Computed values

Tl2Ge2O7 (space group C2/m); r2SCAN; bulk modulus: 121 GPa
In3ZrSn3O12 (space group R3); r2SCAN; bulk modulus: 170 GPa
Nb2CuSi2 (space group Immm); r2SCAN; bulk modulus: 198 GPa
Ti3SnN (space group Pm-3m); r2SCAN; bulk modulus: 151 GPa
Mn3Fe2CoNi3 (space group P4mm); r2SCAN; bulk modulus: 159 GPa
BaZnO2 (space group P3121); r2SCAN; bulk modulus: 93 GPa
DyNiGe2 (space group Immm); r2SCAN; bulk modulus: 115 GPa
HfTi3Fe4Sb4 (space group I-42m); r2SCAN; bulk modulus: 107 GPa